formula; symmetry; system; theory; result
N2SiSr; I-42d, #122; -; DFT-r2SCAN; "mean Bader charge on strontium atoms 1.49 e; mean Bader charge on silicon atoms 3.14 e; mean Bader charge on nitrogen atoms -2.32 e"
La2Pt4GaSb3; P-4m2; -; DFT-HSE06; computed Eg^SOC 0.00 eV
BiPdTe; Pmn21, #31; -; r2SCAN+rVV10; "nearest-neighbour bond length d(Pd–Te) 2.70 angstrom; nearest-neighbour bond length d(Bi–Pd) 2.76 angstrom"
Cr2RhRu; Cm, #8; 99Ru Mössbauer spectroscopy; DFT-r2SCAN; "isomer shift (IS) at the Ru site relative to Ru metal 0.03 mm/s; quadrupolar coupling constant at the Ru nucleus -0.06 mm/s; electric field gradient Vzz at Ru -0.72 ×10²¹ V/m²; η of the EFG at Ru 0.48"
monoclinic Ni3Ta; -; -; DFT-r2SCAN; "bare conduction-electron plasma energy Ep 2.76 eV; minimum Drude plasma frequency over polarization directions 2.14 eV; lowest plasmon energy ħω_pl 16.12 eV; solar absorptance αs (opaque) 43 %; visible light transmittance of a 10 nm film 14 %; width of the hyperbolic region 0.00 eV"
Ca2V(PO4)(P2O7); P21/c; -; r2SCAN+U; "shear modulus of elasticity 47.5 GPa; E 120 GPa; Poisson's ratio 0.27; ρ_calc 3.32 g cm⁻³; modulus of hydrostatic compression 83.6 GPa; universal anisotropy index A^U 0.46"
Hf2ZrIrAu2Al3; Amm2; -; DFT-r2SCAN; "Au 5d electron count per atom (filled states) 9.4; Au 5d-band center vs. EF (occupied states) -5.76 eV; Al 3p electron count per atom (filled states) 2.5; Al 3p-band center vs. EF (occupied states) -3.38 eV"
Mg2Rh2Zn; P4/mbm, #127; -; DFT-r2SCAN; "Rh 4d electron count per atom (filled states) 8.9; Rh 4d-band center vs. EF (occupied states) -1.92 eV; Zn 3d electron count per atom (filled states) 10; Zn 3d-band center vs. EF (occupied states) -6.69 eV"